Calculated properties

r2SCAN+rVV10 predicts that monoclinic RbNaCdO2 (C2/c) has a net magnetic moment μ of 0.00 μ_B/atom.

DFT-HSE06 predicts that trigonal La3Ga5SnO14 (P321) has a net magnetic moment μ of 0.00 μ_B/atom.

DFT-r2SCAN gives tetragonal Y2FeAl8 (P4/mmm) a net magnetic moment μ of 0.00 μ_B/atom.

DFT-r2SCAN gives cubic Ag5Zn8 (I-43m) a net magnetic moment μ of 0.00 μ_B/atom.